1. a-InGaZnO4, Zn atom (bonded to 4 O; 3.03 Å from the defect) at an O vacancy holding two H (charge +2; as one H on metal and a hydroxyl; the missing O was bonded to 3 In and 1 Zn; nearest metals In at 2.0 Å, In at 2.3 Å, In at 2.4 Å, Zn at 2.4 Å and Zn at 3.0 Å): LAK on r2SCAN geometries (remark: such values missed their lab check; a learned potential made the glass) ⁶⁷Zn quadrupole coupling constant (C_Q) -15.4 MHz
2. amorphous In-Zn-O with In:Zn = 1:5, Zn atom (bonded to 4 O at 1.95 to 2.00 Å) (the lower in coupling of 2 such), quenched, defect-free, sample ID 1: LAK on r2SCAN geometries (remark: such values missed their lab check; a learned potential made the glass) ⁶⁷Zn quadrupole coupling constant (C_Q) 6.2 MHz
3. amorphous In-Ga-Zn oxide (In:Ga:Zn = 2:1:1), Zn atom (bonded to 4 O; 3.84 Å from the defect) at an O vacancy (charge 0; the missing O was bonded to 2 In and 2 Zn; nearest metals In at 1.3 Å, In at 1.8 Å, Zn at 2.3 Å, Zn at 2.7 Å and Ga at 3.5 Å): LAK on r2SCAN geometries (remark: such values missed their lab check; a learned potential made the glass; includes a lasting rearrangement of the glass; the sign means little, as η is near 1) ⁶⁷Zn quadrupole coupling constant (C_Q) 16.9 MHz
4. amorphous multicomponent oxide with In, Ga and Zn cations in a mole ratio of 1:1:4, Zn atom (bonded to 5 O; to 4 O without the defect; 2.70 Å from the defect) at interstitial H (charge -1; as a hydroxyl; nearest metals In at 2.5 Å, Zn at 2.7 Å, Zn at 2.7 Å, Zn at 2.7 Å and Zn at 2.7 Å): r²SCAN (remark: such values missed their lab check; a learned potential made the glass; metals trap two of the electrons, and in HSE06 such forms are almost never as stable as charge +1; includes a lasting rearrangement of the glass) ⁶⁷Zn quadrupole coupling constant (C_Q) -13.7 MHz, quadrupolar asymmetry 0.48
5. amorphous In-Zn-O with In:Zn = 1:3, Zn atom (bonded to 4 O; 2.47 Å from the defect) at interstitial H (charge +1; as a hydroxyl; nearest metals Zn at 2.5 Å, Zn at 2.5 Å, Zn at 2.5 Å, Zn at 2.6 Å and Zn at 2.7 Å): HSE06 on r2SCAN geometries (remark: such values missed their lab check; a learned potential made the glass) ⁶⁷Zn quadrupole coupling constant (C_Q) -11.8 MHz
6. amorphous In-Ga-Zn oxide (In:Ga:Zn = 1:1:2), Zn atom (bonded to 4 O; 3.06 Å from the defect) at interstitial H (charge +1; as a hydroxyl; nearest metals Zn at 2.5 Å, Zn at 2.6 Å, In at 2.7 Å, In at 2.8 Å and Ga at 2.9 Å): HSE06 on r2SCAN geometries (remark: such values missed their lab check; a learned potential made the glass; includes a lasting rearrangement of the glass) ⁶⁷Zn quadrupole coupling constant (C_Q) 21.4 MHz
7. amorphous multicomponent oxide with In, Ga and Zn cations in a mole ratio of 5:1:6, Zn atom (bonded to 4 O; 3.21 Å from the defect) at interstitial H (charge +1; as a hydroxyl; nearest metals Zn at 2.2 Å, Zn at 2.3 Å, Zn at 2.4 Å, In at 2.8 Å and In at 2.9 Å): HSE06 on r2SCAN geometries (remark: such values missed their lab check; a learned potential made the glass; the sign means little, as η is near 1) ⁶⁷Zn quadrupole coupling constant (C_Q) -23.1 MHz
8. amorphous In-Ga-Zn oxide (In:Ga:Zn = 1:2:1), Zn atom (bonded to 4 O; 3.18 Å from the defect) at an O vacancy (charge +2; the missing O was bonded to 1 In and 2 Ga; nearest metals In at 1.8 Å, Ga at 2.1 Å, Ga at 2.9 Å, Zn at 3.2 Å and Ga at 3.3 Å): HSE06 on r2SCAN geometries (remark: such values missed their lab check; a learned potential made the glass) ⁶⁷Zn quadrupole coupling constant (C_Q) -16.0 MHz